First-principles data

At the HSE06 level, a fluorine-for-oxygen substitution (F_{O}) in pucherite (BVO) (crystallographic site 8d, x/a = 0.15, y/b = 0.31, z/c = 0.04) shows a transition level above valence band (+1/0) of 2.17 eV and a transition level below conduction band (+1/0) of 1.56 eV.
At the r²SCAN level, the (100) surface of Ga2Ge2O7 in P21/c (ending in O over Ga, from the bulk band edges) shows an electron affinity of 5.61 eV.
At the r²SCAN level, the (110) surface of YbCd in Pm-3m (ending in YbCd over YbCd) shows an outer atoms move out from slab middle (Cd) of -0.10 Å and an outer atoms move out from slab middle (Yb) of 0.02 Å.
According to r2SCAN with HSE06 band edges, an iron-for-copper substitution (Fe_{Cu}) in Cu3GaAl2Se6 in C2 (2a position with (x, y, z) = (0, 0, 0)) has a zero phonon line (hole capture at charge 0) of 1.05 eV, a relaxation energy (hole capture at charge 0) of 0.16 eV, a mean phonon energy (hole capture at charge 0) of 22 meV, a lower bound on the Huang Rhys factor (hole capture at charge 0) of 7.3, a classical barrier to nonradiative capture (hole capture at charge 0) of 1.20 eV and an emission peak if radiative (hole capture at charge 0) of 0.89 eV.
According to r2SCAN+rVV10 with HSE06 band edges, Gd on Li's site in Cs2LiScCl6 in R-3m (remark: further charges may be stable) has an emission width at 300 K (hole capture at charge +1) of 0.52 eV.
At the r2SCAN with HSE06 band edges level, Li on Ca's site in Ca3Ga2P4 in C2/c (site 8f at 0.12 0.37 0.98) shows a transition level above valence band (0/-1) of 0.01 eV and a transition level below conduction band (0/-1) of 1.67 eV.
According to r²SCAN, the (0001) surface of ilmenite-type silver antimonate (outermost layer Ag, subsurface 3 O, from the bulk band edges) has an ionization potential of 5.52 eV.
At the r2SCAN with HSE06 band edges level, an aluminum vacancy (V_{Al}) in ZnAlAsSe in R3m (under the most favorable growth conditions for the defect) shows a formation energy with Fermi level at valence band top (charge +3) of 1.60 eV, a formation energy with Fermi level at valence band top (charge +2) of 2.39 eV, a formation energy with Fermi level at valence band top (charge 0) of 3.43 eV, a formation energy with Fermi level at valence band top (charge -1) of 4.25 eV, a formation energy with Fermi level at valence band top (charge -2) of 5.27 eV and a formation energy with Fermi level at valence band top (charge -3) of 7.11 eV.
According to r²SCAN, the (100) surface of Ni2GaO4 in Fd-3m (ending in half a plane of Ga over Ni2O4) has a tensile surface stress averaged over directions of 0.4 N/m.
According to HSE06, the (110) surface of MgO2 in Pa-3 (ending in O over Mg2O2, from the bulk band edges) has an electron affinity of 1.05 eV.
At the HSE06 level, the yttrium-yttrium pair (Y_{Hf}–Y_{Hf}) in hafnia (HfO2) in Pca21 (remark: shallow levels aren't counted) shows a lowest stable charge of -2 e.
At the r2SCAN with HSE06 band edges level, B on N's site in wurtzite AlN in P63mc shows a transition level above valence band (+4/+3) of 1.19 eV, a transition level below conduction band (+4/+3) of 4.41 eV, a transition level above valence band (+1/0) of 2.13 eV, a transition level below conduction band (+1/0) of 3.47 eV, a transition level above valence band (0/-1) of 3.01 eV and a transition level below conduction band (0/-1) of 2.59 eV.
According to r²SCAN, the boron-fluorine pair (B_{Si}–F_{O}) in alpha-quartz silicon dioxide in P3221 (remark: B_Si–F_O(-2) has rearranged away from the named sites) has a transition level above valence band (0/-2) of 6.38 eV.
At the r²SCAN level, the (10-11) surface of MnNb3S6 in P6322 (outermost layer Nb, subsurface S, S, Nb, S, S, Nb, S, S, Nb, S and Mn and, on the other side, outermost layer S, subsurface S, Nb, S and Mn) shows a mean surface energy of 1.28 J/m² and a mean tensile surface stress averaged over directions of 0.6 N/m.
At the r2SCAN+rVV10 level, the (110) surface of ordered Cd0.5Zn0.5Se in Pmn21 (outermost layer CdZnSe2, subsurface CdZnSe2) shows a surface energy of 0.43 J/m².
At the r2SCAN+rVV10 with HSE06 band edges level, an iridium-for-molybdenum substitution (Ir_{Mo}) in molybdenite (molybdenum disulphide) in P63/mmc (under the most favorable growth conditions for the defect) shows a formation energy with Fermi level in mid gap of 3.01 eV.
According to HSE06, the (101) surface of zircon-type thulium vanadate (outermost layer Tm, subsurface 2 O, from the bulk band edges) (remark: 4f levels left out) has an electron affinity of 2.47 eV.
At the r²SCAN level, the (100) surface of ε-FeSi-type nickel monosilicide (outermost layer NiSi, subsurface NiSi) shows a surface energy of 0.86 J/m².
At the r2SCAN with HSE06 band edges level, C on N's site in YAl3N4 in Cm (site 2a at 0.57 0 0.27) shows a unpaired electrons (charge +3) of 0.00, a unpaired electrons (charge +2) of 1, a unpaired electrons (charge +1) of 0.00, a unpaired electrons (charge 0) of 1 and a unpaired electrons (charge -1) of 0.00.
At the r2SCAN with HSE06 band edges level, a chromium-for-zinc substitution (Cr_{Zn}) in ordered Cd0.25Zn0.75Se in P-43m (under the most favorable growth conditions for the defect) shows a formation energy with Fermi level at valence band top (charge +2) of 0.10 eV, a formation energy with Fermi level at valence band top (charge +1) of 0.02 eV, a formation energy with Fermi level at valence band top (charge 0) of 0.74 eV and a formation energy with Fermi level at valence band top (charge -1) of 2.78 eV.
At the HSE06 level, the (101) surface of LiBrO4·H2O in C2/c (outermost layer half a layer of O, subsurface half a layer of O and H, from the bulk band edges) shows an electron affinity of 3.87 eV.
At the r2SCAN+rVV10 level, a neutral magnesium vacancy (V_{Mg}) in MgInAlSe4 in I-4 (Mg-rich limit) shows a unrelaxed formation energy of 5.28 eV and a change of net moment of 2 μB.
At the r²SCAN level, the (101) surface of ScTaRu2 in P4/mmm (ending in Ru over Ta) shows a work function of 4.05 eV.
According to r2SCAN with HSE06 band edges, a selenium-for-bromine substitution (Se_{Br}) in Cu3P4S3Br3 in Pnma (crystallographic site 8d, x/a = 0.2, y/b = 0.05, z/c = 0.84) (remark: further charges may be stable) has a unpaired electrons (charge 0) of 1 and a unpaired electrons (charge -1) of 0.00.